Computed values

compound, case, functional, result
the product complex of the gas-phase protolysis Zr(N(CH3)2)4 + N2H4 → Zr(N(CH3)2)3(NH2NH) + HN(CH3)2, singlet, ωB97X-D3(BJ), d(H–N) for the bond formed by the reaction 1.01 Å; H-N Mayer bond order (bond formed by the reaction) 0.94
the transition state of the gas-phase reaction Ru(acac)2(CO) + SiH3NHSiH3 → RuH(N(SiH3)2)(acac)2(CO), singlet path; second reactant: a molecular model of an imide bridge; surface modeled: silicon nitride; acac: acetylacetonate, ωB97X-D3(BJ), breaking H–N bond length 2.65 Å; Mayer bond order of the breaking H–N bond 0.00; bond-forming Ru···H distance 1.63 Å; Mayer bond order of the forming Ru-H bond 0.55; bond-forming Ru···N distance 2.05 Å; Mayer bond order of the forming Ru-N bond 0.73